Simulation summary

Ag3 Au2 (Immm, orthorhombic), (0 0 1) face, 14.3 Å slab by DFT-LDA -> mean density of states in a window of roughly ±0.2 eV centred on EF 0.276 states/eV per atom
Ca1 La1 (P4/nmm, tetragonal) by MS-B86bl -> mean density of states in a window of roughly ±0.2 eV centred on EF 1.295 states/eV per atom
CaScSb (I4/mmm), (100) surface, 8.9 Å film by r²SCAN -> mean density of states in a window of roughly ±0.2 eV centred on EF 1.212 states/eV per atom
Ag1 Cu1 Ge2 La1 (I-4m2, tetragonal) by r²SCAN -> mean density of states in a window of roughly ±0.2 eV centred on EF 0.258 states/eV per atom
Co1 Mo4 Nb5 (P4/mmm, tetragonal) by vdW-DF3-opt1 -> mean density of states in a window of roughly ±0.2 eV centred on EF 0.795 states/eV per atom
As1 Ge1 Ru2 Sr1 (I4mm, tetragonal) by r²SCAN+rVV10 -> mean density of states in a window of roughly ±0.2 eV centred on EF 0.479 states/eV per atom
Si1 Zr8 (I4/mmm, tetragonal) by mBEEF -> mean density of states in a window of roughly ±0.2 eV centred on EF 0.961 states/eV per atom
CoPt3Ni3, (010) film, about 7 Å thick (on the ordered crystal's own axes) by HSE -> mean density of states in a window of roughly ±0.2 eV centred on EF 0.326 states/eV per atom, degree of spin polarisation around EF -16.21 %, maximum spin magnetic moment on a single atom 2.403 μ_B
Z-phase NbCrN by GGA-PBEsol -> mean density of states in a window of roughly ±0.2 eV centred on EF 0.387 states/eV per atom
HfPtPd2 (Cmcm), (001) surface, 4.6 Å film by GGA-PBEsol -> mean density of states in a window of roughly ±0.2 eV centred on EF 0.555 states/eV per atom
Hf5 Pt1 Zn4 (P4/mmm, tetragonal), (1 0 1) face, 6.5 Å slab by GGA-PBEsol -> mean density of states in a window of roughly ±0.2 eV centred on EF 0.970 states/eV per atom
Ba3Pd2Ga2 (Immm), (100) surface, 8.7 Å film by r²SCAN+SOC -> mean density of states in a window of roughly ±0.2 eV centred on EF 0.731 states/eV per atom
Al1 Co1 Ti1 (Cmcm, orthorhombic), (0 0 1) face, 10.0 Å slab by mBEEF -> mean density of states in a window of roughly ±0.2 eV centred on EF 0.809 states/eV per atom
Co1 Rh1 Ta4 (P4/mcc, tetragonal), (1 0 1) face, 3.9 Å slab by r²SCAN -> mean density of states in a window of roughly ±0.2 eV centred on EF 0.899 states/eV per atom
Rh2 Si1 (Pnma, orthorhombic), (0 1 0) face, 7.8 Å slab by HSE -> mean density of states in a window of roughly ±0.2 eV centred on EF 0.532 states/eV per atom
tetragonal diiron boride (I4/mcm, tetragonal), (1 0 1) face, 4.8 Å slab by MS2 -> mean density of states in a window of roughly ±0.2 eV centred on EF 0.629 states/eV per atom, degree of spin polarisation around EF -9.90 %, maximum spin magnetic moment on a single atom 2.632 μ_B